## NbWCP (Pmma, orthorhombic)
GGA-PBEsol results
formation energy from the elements: -0.2 eV atom⁻¹

## lithium manganese arsenate (LiMnAsO4) (I-4, tetragonal), -0.8% [001] uniaxial strain
GGA-PBE results
unit-cell parameter a: 4.996 Å
unit-cell edge length c: 7.888 Å
density ρ: 3.387 g/cm3
nearest-neighbor distance averaged over all atoms: 1.819 Å
minimum first-shell distance around O: 1.727 Å
maximum distance from O to its first-shell neighbors: 1.727 Å

## CoNiSi4 (C2/m, monoclinic), (001) plane strained biaxially by -2.4%, remaining dimensions unchanged
DFT-LDA results
theoretical E_gap: 0.0 eV

## polar orthorhombic hafnium oxide (Pca21, orthorhombic), under +1.5% shear between [100] and [010]
PBE0@PBE results
theoretical E_gap: 7.0 eV
experiment: unstrained HfO2 (phase not stated): band gap = 5.68 eV (approximate value)

## Ba3SrCo4O12 (Pm), spins ferromagnetic
GGA-PBEsol results
formation energy from the elements: -1.9 eV atom⁻¹

## MgScAlO4 (R3m, rhombohedral), -0.8% [11-20] uniaxial strain
GGA-PBE results
V/N: 11 Å^3/atom

## RhCu3 (Cmmm, orthorhombic), under biaxial strain of -1.5% in the (001) plane
GGA-PBE results
remark: without LO-TO splitting
top zone-centre optical mode: 258 1/cm

## ordered Ge0.5Sn0.5O2 (P63mc, hexagonal), in the unit cell of GeTiO4
r²SCAN results
theoretical minimum direct band gap: 3.830 eV

## Ca2CoO2Cl2 (I4/mmm, tetragonal)
MACE-MPA-0 (machine-learned potential) results
remark: without LO-TO splitting
top zone-centre optical mode: 530 1/cm

## zinc-blende GaN (F-43m), +2.4% uniaxial strain along [001]
PET-OMAD-S (machine-learned potential) results
ΔE vs. the undeformed cell: 3.384 meV atom⁻¹
uniaxial stress σ (positive in tension): 4.121 GPa

## HfNiGe (F-43m)
r²SCAN results
wavenumber of the lowest-lying optical phonon at the Brillouin zone centre (negative if imaginary): 198.9 1/cm

## corundum-type indium oxide (R-3c, rhombohedral), under biaxial strain of -2.4% in the (0001) plane
GGA-PBEsol results
theoretical E_gap: 1.2 eV
experiment: unstrained In2O3 (corundum type, R-3c): band gap = 3.0 eV (approximate)

## Pb3HfZr2S9 (P3m1, trigonal)
MACE-MPA-0 (machine-learned potential) results
remark: without LO-TO splitting
top zone-centre optical mode: 383 1/cm

## NaMg4LaBi4 (P2/m)
r²SCAN results
remark: doubtful: it includes the strain energy of another functional's geometry
formation energy from the elements: -0.6 eV atom⁻¹

## ordered In0.5Ga0.5Se (P3m1, trigonal), +3% [11-20] uniaxial strain
PBEsol+D3(BJ) results
remark: doubtful: the gap is so narrow that the bands may be crossed or inverted
theoretical minimum direct band gap: 0.117 eV

## CuSn3O4 (P4mm, tetragonal), (001) plane strained biaxially by +3%, remaining dimensions unchanged
vdW-DF-cx results
density of states N(E) averaged over approximately EF ± 0.2 eV: 0.265 states/eV per atom
ΔE vs. the undeformed cell: 18.27 meV atom⁻¹
average in-plane stress (tensile positive): 5.474 GPa